Computed values

formula & space group & functional & remark & result \\
\hline
Fr3Y(AsO4)2 & P-3m1 & r2SCAN meta-GGA & - & n(O 2p) per atom summed over filled states 5.0; occupied O 2p band centre relative to the VBM -1.69 eV \\
GdScBr6 & C2 & r²SCAN+rVV10 & - & average Bader charge of Gd 2.00 e; average Bader charge of Sc 1.92 e; average Bader charge of Br -0.65 e \\
MgIn2S4 & R-3m & r²SCAN+rVV10 & - & In quadrupolar coupling constant C_Q (absolute value) 211 MHz; highest nuclear quadrupole resonance frequency of indium 35.2 MHz \\
Ir(SH)Se & P3m1 & r²SCAN+rVV10 & - & electric field gradient V_zz at H 1.84 ×10²¹ V/m²; η_Q(H) 0.00; H quadrupolar coupling constant C_Q (absolute value) 0.127 MHz; highest nuclear quadrupole resonance frequency of hydrogen 0.095 MHz; electric field gradient V_zz at Se -11.1 ×10²¹ V/m²; η_Q(Se) 0.00 \\
Ti6AuIn & Pm-3 & r2SCAN meta-GGA & - & In quadrupolar coupling constant C_Q (absolute value) 2.14 MHz; highest nuclear quadrupole resonance frequency of indium 0.343 MHz \\
HfCu4Zn & F-43m & r2SCAN meta-GGA & metallic, and in good metals electrons carry most of the heat & K/G 2.14; longitudinal wave velocity 4.93 km/s; S-wave velocity V_S 2.64 km/s; Debye sound velocity v_D 2.95 km/s; Debye temperature 370 K; minimum lattice thermal conductivity κ_min 1.0 W m-1 K-1 \\
Co4Ge5 & P2_1/m & r2SCAN meta-GGA & - & n(Co 3d) per atom summed over filled states 8.0; Co 3d-band center vs. E_F (occupied states) -1.69 eV; n(Ge 4s) per atom summed over filled states 1.4; Ge 4s-band center vs. E_F (occupied states) -8.99 eV; n(Ge 4p) per atom summed over filled states 2.8; Ge 4p-band center vs. E_F (occupied states) -4.11 eV \\
Pt4AgAu4 & I4/mmm & r2SCAN meta-GGA & - & real part of the dielectric constant at a wavelength of 633 nm -11; imaginary dielectric function ε_2(633 nm) 19 \\